rev-vdW-DF2 run on Ta_5 on Si(111):CH₃, one CH₃ per outermost Si atom, lowest-energy structure found, unreacted with the surface (remark: the same calculation in r2SCAN+rVV10 missed its lab check; rests on an intact structure that is metastable against reacting with the surface) finished: energy per atom relative to the bulk metal = 3.35 eV, binding energy per atom against free atoms (positive if bound) = 4.90 eV, energy to split into adsorbed clusters of 3 and 2 atoms = 7.47 eV
rev-vdW-DF2 run on W_5 cluster adsorbed on a freestanding MoS₂ monolayer with a top-side S vacancy concentration of 1/16, lowest-energy structure found, unreacted with the surface (remark: the same calculation in r2SCAN+rVV10 missed its lab check; rests on an intact structure that is metastable against reacting with the surface) finished: energy per atom relative to the bulk metal = 2.61 eV, binding energy per atom against free atoms (positive if bound) = 6.12 eV
RPBE run on Pd_4 cluster on TiN(111) with NH at 100% of the next-layer N sites, lowest-energy structure found, unreacted with the surface (remark: the same calculation in r2SCAN+rVV10 missed its lab check; this method wrongly makes the bulk metal magnetic; an idealized termination) finished: energy per atom relative to the bulk metal = 1.54 eV
rev-vdW-DF2 run on Ir_3 on the (101) surface of α-cristobalite SiO₂ bearing 4.9 F atoms per nm², lowest-energy structure found, unreacted with the surface (remark: the same calculation in r2SCAN+rVV10 missed its lab check; rests on an intact structure that is metastable against reacting with the surface) finished: energy per atom relative to the bulk metal = 4.32 eV, binding energy per atom against free atoms (positive if bound) = 3.39 eV
GGA-PBEsol run on cluster of 6 W atoms on the bare monoclinic HfO₂(1̄11) surface, lowest-energy structure found, unreacted with the surface (remark: the same calculation in r2SCAN+rVV10 missed its lab check) finished: energy per atom relative to the bulk metal = 2.81 eV, binding energy per atom against free atoms (positive if bound) = 6.33 eV